Computed values

NaInP₂O₇ (space group C2, No. 5) by HSE -> theoretical Eg^dir 6.16 eV, theoretical Eg (with SOC) 5.87 eV
Cu₂InRuO₆ (space group P1̄, No. 2) by r²SCAN -> theoretical Eg^dir 0.44 eV